Calculated properties

SiCl2SiCl3 on Si-terminated CoSi2(111) by rev-vdW-DF2 (remark: this method missed its lab check) → formation energy (against HCl(g), SiH4(g) and H2(g)) -5.22 eV
rutile GeO2 (space group #136), Ga_Ge–H_i complex, charge 0, C1 symmetry, local vibrational mode: the highest of 3, mainly a stretch of O-H by r²SCAN → share of the mode's kinetic energy (on the defect's H) 0.94, share of the mode's kinetic energy (on an O 0.98 Å from the defect's H) 0.06, angle of the motion from the c axis (for the defect's H) 88 degrees
Hf(NMe2)4 adsorbed on fluorinated monoclinic HfO2(001), with 7.6 bridging F per nm², coverage 0.95 per nm², intact by ωB97M-V//r²SCAN+rVV10 (remark: not checked against measurements; one of several forms of this termination; the surface is metastable, as it has a lower form) → adsorption energy (negative if bound) -3.87 eV
wet-chemical oxidation of the germanium–silicon bond in Ge(SiH3)2(OH)–SiH3 (SiGe cluster model) by aqueous peracetic acid, 3 further explicit waters, etchant at 1 mol/L, multistep oxidation by ωB97M-V/C-PCM//B3LYP-D4 (remark: this method missed its lab check; the change with temperature is unreliable; the vibrations don't confirm a saddle; ωB97M-V's barriers for Ge and SiGe are far above those from measured etch rates) → log10 of the Eyring rate per bond in s⁻¹ (80 °C, 1 mol/L of etchant) -0.6
In-Ga-Zn oxide (amorphous, 1:1:4 metal atomic ratio), In atom (bonded to 6 O at 2.06 to 2.34 Å), defect-free, quenched sample 4 by r²SCAN (remark: such values missed their lab check, which had only other elements; a learned potential made the glass) → quadrupole coupling C_Q of ¹¹⁵In -251 MHz, field-gradient asymmetry η 0.73
loss of one O atom from adsorbed CH3O to the Mo(321) surface, leaving CH3* and O* by optB88-vdW//rev-vdW-DF2 (remark: the same calculation in rev-vdW-DF2 missed its lab check) → activation barrier from the adsorbed reactant 1.31 eV
InGaZnO4 (amorphous, quench rate = 3 K/ps), O atom (neighbours Ga at 1.81 Å (which has 4 O), Ga at 1.85 Å (4 O), Zn at 1.95 Å (4 O)), defect-free, quenched sample 4, 1 eV broadening, energy scale calibrated to ZnO's measured peak by LAK with a full core hole on r²SCAN geometries (remark: such values missed their lab check; a learned potential made the glass) → onset of the O K-edge absorption (where the cross-section reaches 0.25 Mb) 532.51 eV, centroid of the O K-edge absorption (over 528 to 548 eV) 538.92 eV, peak energy of the O K-edge absorption (1st of 3 peaks) 534.3 eV, peak energy of the O K-edge absorption (2nd of 3 peaks) 537.9 eV, peak energy of the O K-edge absorption (3rd of 3 peaks) 542.1 eV
bare α-Al2O3(0001), band of the antisymmetric C-H stretch of CH3 bonded to Si (the lower in wavenumber of 2 such; 2 modes per cell) at the reacting site after the step SiMe3(NMe2) → SiMe3* + NMe2*, 1.4 nm² cell by r²SCAN+rVV10 (remark: such values missed their lab check in r2SCAN+rVV10; the product may have lower forms) → harmonic wavenumber (intensity-weighted mean) 3088 cm-1, anharmonic wavenumber (Morse estimate) 2961 cm-1, harmonic wavenumber with D in place of H 2283 cm-1
Cu2O(100) with 5.6 bridging OH per nm² (a model of copper's native oxide), reaction C2H5O* → C2H4 + OH* at a full inhibitor layer of ethanol (bound by EtOH + OH* → C2H5O* + H2O; 5.6 per nm²), 1.43 nm² cell by transition-state theory on r²SCAN+rVV10 (remark: this method missed its lab check on layers' densities and losses) → log10 of the rate constant of desorption of the gaseous product in s⁻¹ (250 °C) 13.0
hydroxylated monoclinic ZrO2(-111) surface (4.5 bridging OH/nm²), surface Zr atom (bonded to 6 O, and to N of the adsorbate; 1.5 Å below the adsorbate-free surface's top heavy atom; one of 2 alike) beside the adsorbed product of the step O-H* + Zr(NEtMe)4 → O-Zr(NEtMe)3* + HNEtMe, coverage 0.75 per nm² by HSE06 ΔSCF on r²SCAN+rVV10 geometries (remark: its lab check passed, but had no case like this; its calibration, in a metal, may not carry over; the product may have lower forms; less sure for a transition metal in a compound) → core-level Zr 3d5/2 binding energy (from the vacuum level of the adsorbate-free surface, calibrated to one measured line) 186.12 eV
bare TiN(100) surface, (1-ethyl-1,4-cyclohexadiene)(ethylbenzene)ruthenium adsorbed on a full inhibitor layer of acetic acid (bound by AcOH → C2H3O2* + ½ H2; 5.6 per nm²), less one molecule per cell,, 1.78 nm² cell by transition-state theory on optB88-vdW//r²SCAN+rVV10 (remark: not checked against measurements; with estimated vibrations) → Arrhenius activation energy of molecular desorption (250 °C) 1.22 eV, log10 of the rate constant of molecular desorption in s⁻¹ (150 °C) 4.5, log10 of the rate constant of molecular desorption in s⁻¹ (250 °C) 7.3, log10 of the rate constant of molecular desorption in s⁻¹ (350 °C) 9.2
amorphous SiO2 with 4.1 OH per nm², etch step (*O)2SiF2 + HF(g) → (*O)SiF3 + *OH (HF breaking the Si-O back bond; once the site has reacted with 1 HF), at a site where one Si atom starts bonded to F at 1.57, F at 1.57, O at 1.61, O at 1.61 Å, 1.45 nm² cell by r²SCAN+rVV10 (remark: one patch of a glass that a learned potential made; one site of one small amorphous model; the surface is metastable, as it has a lower form) → Si-F distance at the transition state (a bond that the reaction forms) 1.90 Å, O-H distance at the transition state (a bond that the reaction forms) 1.17 Å, F-H distance at the transition state (a bond that the reaction breaks) 1.20 Å, Si-O distance at the transition state (a bond that the reaction breaks) 1.77 Å, lower bound on the transition state's imaginary frequency 692 cm-1
single Sb_Ru defect on a site 0.8 Å under the stepped (10-15) surface of Ru by RPBE on rescaled rev-vdW-DF2 geometries (remark: the same calculation in rev-vdW-DF2 missed its lab check on pure metals) → substitution energy (Sb taken from gaseous SbH3 minus 3/2 H2, Ru returned to solid Ru) -2.31 eV, segregation energy (from the like site 3.9 Å deep, negative if this site is favored) -2.15 eV
polar orthorhombic (Pca21) HfO2 with La on 6.25% of the cation sites and compensating vacancies on 1.56% of the O sites, (001) film at -3% biaxial strain, one quasi-random Hf30La2O63 cell, single domain, axis 1 the long one and 3 along the polarization as counted from fluorite by r²SCAN+rVV10 (remark: not checked against measurements) → elastic constant C44 95 GPa, elastic constant C55 100 GPa, elastic constant C66 143 GPa
EI fragmentation Rh(SiH3)(CO)4 + e⁻ → [SiH3]⁺ + Rh(CO)4 + 2e⁻ (gas phase) by B2GP-PLYP-D3(BJ)//ωB97X-D3(BJ) (remark: not checked against measurements) → thermochemical threshold energy at 0 K 10.96 eV
amorphous Ga-Zn-O with Ga:Zn = 1:1, Ga atom (with a share of the trapped electrons; neighbours O at 1.87, 1.94 and 2.11 Å; nearest metal Zn at 2.39 Å; 1.45 Å from the defect) at an O vacancy (charge 0; the missing O was bonded to 1 Ga and 2 Zn; nearest metals Ga at 1.4 Å, Zn at 1.6 Å, Zn at 2.2 Å, Ga at 3.1 Å and Ga at 3.5 Å) by r²SCAN (remark: not checked against measurements; a learned potential made the glass; with the core hole its sign may differ) → initial-state Ga 1s binding-energy shift (relative to its element's mean in the defect-free film) 0.08 eV, initial-state Ga 1s binding-energy shift (relative to the same atom without the defect) 0.07 eV